{"formula": "polar orthorhombic (Pca21) HfO2 with Al on 3.12% of the cation sites and Nb on 3.12% of the cation sites", "case": "stress-free, one quasi-random Hf30AlNbO64 cell, uniform polarization reversal with oxygen crossing the cation planes, through Pbcm", "xc": "HSE06 on r²SCAN+rVV10 geometries", "remark": "not checked against measurements", "ΔEsw (switching barrier) [meV per formula unit]": 191.3}
{"formula": "beta-Ga2O3", "case": "C atom occupying an O lattice site, O site in a shell of 3 Ga, mean radius 1.87 Å, charge states +1 and 0 with net moments of 1 μB and 0 μB respectively", "xc": "HISS", "remark": "one charge is never the lowest (negative U)", "configuration-coordinate difference ΔQ between the q = +1 and q = 0 equilibrium geometries [amu^½ Å]": 2.59, "max. atomic displacement, +1/0 [Å]": 0.20}
{"formula": "neutral N atom interacting with a neutral Rh atom in vacuum", "case": "ΔE = E_pair − ΣE_atom, lowest electronic state identified", "xc": "scalar-relativistic MP2", "remark": "not checked against measurements", "two-body interaction energy at 0.15 Å separation [eV]": 10328.0, "two-body interaction energy at 0.2 Å separation [eV]": 6071.2, "two-body interaction energy at 0.25 Å separation [eV]": 3807.2, "two-body interaction energy at 0.3 Å separation [eV]": 2484.0, "two-body interaction energy at 0.35 Å separation [eV]": 1686.4, "two-body interaction energy at 0.4 Å separation [eV]": 1189.2}
{"formula": "Ti2N", "sg": "#136", "case": "H at a vacancy trap on the Ti sublattice", "xc": "RPBE on rescaled r²SCAN geometries", "remark": "not checked against measurements", "log10 of the vacancy concentration per host atom required to trap 50% of the H at 100 °C": -5.3, "log10 of the vacancy concentration per host atom required to trap 50% of the H at 400 °C": -3.2, "log10 of the vacancy concentration per host atom required to trap 50% of the H at 800 °C": -2.3}
{"formula": "amorphous 5:1:3 indium-gallium-zinc oxide", "case": "In atom (bonded to 5 O; to 6 O without the defect; 3.88 Å from the defect) at an O vacancy holding two H (charge 0; as two H on metals; the missing O was bonded to 3 In and 1 Zn; nearest metals In at 1.9 Å, In at 2.5 Å, In at 2.5 Å, Zn at 2.6 Å and In at 3.6 Å)", "xc": "HSE06 on r²SCAN geometries", "remark": "such values missed their lab check, which had only other elements; a learned potential made the glass", "C_Q(¹¹⁵In) [MHz]": -340}
{"formula": "the aqueous equilibrium [Cu(H2O)6]²⁺ + C5H5N ⇌ [Cu(C5H5N)(H2O)4]²⁺ + 2 H2O", "case": "ligand, in any protonation state: pyridine", "xc": "ωB97M-V/SMD//B3LYP-D4 with 12 explicit outer waters", "remark": "this method missed its lab check; the method's mean absolute error on like measurements is 1.8 log units", "log stability constant (log₁₀ K) at 25 °C": 5.8, "ΔG°_rxn(25 °C) [kJ mol⁻¹]": -33.4}
{"formula": "cubic Sc2O3", "sg": "#206", "case": "P atom occupying an O lattice site", "xc": "r²SCAN with HSE06 band edges", "remark": "this method missed its lab check on levels", "ZPL (h⁺ capture at q = -1) [eV]": 3.32, "reorganisation energy λ for hole capture by a centre of charge -1 [eV]": 0.94, "average vibrational quantum for hole capture by a center of charge -1 [meV]": 65, "lower bound to the Huang-Rhys S factor for hole capture at a centre in charge state -1": 14.5, "classical activation barrier to radiationless hole capture at a centre of charge -1 [eV]": 1.50, "free-to-bound emission linewidth at 300 K (hole capture in charge state -1) [eV]": 0.63}
{"formula": "α-cristobalite SiO2(101) with 4.9 single silanols per nm²", "case": "band of the Hf-N stretch of NH2 bonded to Hf and N (mixed with the skeletal bend at NH bonded to Hf and N; one mode per cell) at the reacting site after the step O-HfCl3* + N2H4 → O-HfCl2(NHNH2)* + HCl (earlier: HfCl4 binds at O-H and loses Cl as HCl), 1.6 nm² cell", "xc": "DFT-PBEsol", "remark": "not checked against measurements; the product may have lower forms; less sure, as it couples to atoms that were held", "IR intensity per cell with the field normal to the surface [km/mol]": 0.0}
{"formula": "a-TiO2 with an OH site density of 4.1 sites/nm²", "case": "reaction [C5H7O2]* + MoO2Cl2 → Cl* + [C5H7O2]MoO2Cl* at a full inhibitor layer of acetylacetone (enol) (bound by Hacac + OH* → C5H7O2* + H2O; 2.0 per nm²), less one molecule per cell,, lateral cell area: 1.46 nm²", "xc": "rev-vdW-DF2//r²SCAN+rVV10", "remark": "not checked against measurements; one patch of a glass that a learned potential made", "transition-state energy referenced to the reactants at infinite separation [eV]": 0.23, "reaction barrier from the adsorbed state [eV]": 1.11, "ΔEr for forming the adsorbed products from the non-interacting reactants [eV]": -0.59}
{"formula": "reaction CH2C* → CH2* + C* on Si-terminated TiSi(210) (axes b < c < a)", "xc": "harmonic transition-state theory on optB88-vdW//rev-vdW-DF2", "remark": "the same calculation in rev-vdW-DF2 missed its lab check on barriers", "log10(kf/s⁻¹) at 200 °C": -6.2, "log10(kf/s⁻¹) at 300 °C": -2.8, "log10(kf/s⁻¹) at 400 °C": -0.5}
{"formula": "4H-SiC", "sg": "P63mc", "case": "W on Si's site, 4H polytype, charge -1, spin 3/2, on the hexagonal site of Si, about C3v symmetry, nucleus: Si with 4 C at 1.85 to 1.90 Å, 3.05 Å from the atom with the most spin, mean of 3 alike", "xc": "DD-PBE0 on HSE06 geometries", "net unpaired spin inside the atomic Voronoi polyhedron [electrons]": 0.079}
{"formula": "gas-phase dissociation Sb(SiMe3)⁺ (rearranged) → Sb + SiMe3⁺", "xc": "ωB97M-V//ωB97X-D3(BJ)", "remark": "not checked against measurements", "fragmentation energy at 0 K [eV]": 0.84}